Simulation summary

Formula, Symmetry, System, Functional, Result
CaPdAlSi2, "I-4m2, no. 119", "neutral vacancy on the Pd sublattice, simulation box of 45 atoms", vdW-DF-cx, DOS near EF (about ±0.4 eV) 0.221 states/eV per atom
Sr2MgPd3Ge4, "C222, no. 21", "substitutional Ba on the Sr site, substitution level 1/6", HISS, DOS near EF (about ±0.4 eV) 0.373 states/eV per atom
Rb4AuICl2, P2/m, "neutral I vacancy, 32-atom cell", HSE06 hybrid DFT, theoretical largest energy gap near the Fermi level 2.881 eV; theoretical electronic gap between occupied and empty levels 0.563 eV; net magnetic moment of the simulation cell (spin only) 1 μ_B; highest spin moment of any atom 0.009 μ_B
Zr4C2SbS, "P-6m2, no. 187", "(11-20)-oriented surface, 8.5 Å thick film", SG4, DOS near EF (about ±0.2 eV) 0.541 states/eV per atom
SrLa4Pt4, -, "thin (100)-oriented layer, around 10 Å in thickness, indices relative to the ordered structure's axes", HSE06 hybrid DFT, theoretical band gap 0.00 eV
V2Mo2S4TeSe3, Pm, -, HSE06+D3(BJ), highest spin moment of any atom 1.231 μ_B
Hg2PCl2, "C2/m, no. 12", "substitutional Cu on the Hg site (next to 1 Cl and 1 P), substitution level 1/12", LMBJ, net magnetic moment of the simulation cell (spin only) 1.001 μ_B; highest spin moment of any atom 0.641 μ_B
CV2, "P-3m1, no. 164", "substitutional Bi on the vanadium site, 8.33% Bi-doped", r2SCAN meta-GGA, DOS near EF (about ±0.4 eV) 0.516 states/eV per atom